compound	system	theory	d$_{min}$(C_ads-Pd_surf) [angstrom]
CO on the bare palladium (111) surface	coverage 0.95 per nm², intact	rev-vdW-DF2	2.06